Simulation summary

r2SCAN predicts that InGa<sub>2</sub>P<sub>3</sub> (I-4m2) has an electron band mass of 0.13 mₑ. PBEsol predicts that MgCd<sub>2</sub>S<sub>3</sub> (Imm2) has an electron band mass of 0.18 mₑ. GFN1-xTB (tight binding) gives wurtzite SiC (-1.5% axial strain in the [11-20] direction) an electron band mass of 0.55 mₑ. Measurements on unstrained SiC (α, wurtzite, P63mc) find an electron mass of 0.6 m_e. r2SCAN predicts that Ga<sub>4</sub>ScAlN<sub>6</sub> (Cm) (-3.6% axial strain in the [001] direction) has an electron band mass of 0.23 mₑ. PBE gives Mg3Cd3Zn2O8 (Pmm2) (-1.5% biaxial strain in the (001) plane) an electron band mass of 0.19 mₑ. PBEsol predicts that TiSiO<sub>4</sub> (P2) (remark: doubtful) has an electron band mass of 5.17 mₑ. PBE+D3(BJ) predicts that LuTlPI (R3m) has an electron band mass of 0.59 mₑ. rev-vdW-DF2 predicts that AgAlTe2 (I-42d) (+0.8% biaxial strain in the (001) plane) has an electron band mass of 0.10 mₑ. PBE+D3(BJ) gives tetragonal barium tetrafluorostannate an electron band mass of 0.64 mₑ. vdW-DF-cx gives Pb<sub>2</sub>BiTaO<sub>6</sub> (R-3) an electron band mass of 0.73 mₑ. r2SCAN predicts that HfSnSi2O8 (I-4m2) has an electron band mass of 0.45 mₑ. GLLB-SC predicts that Ta<sub>3</sub>N<sub>5</sub> (Imm2) has an electron band mass of 1.56 mₑ.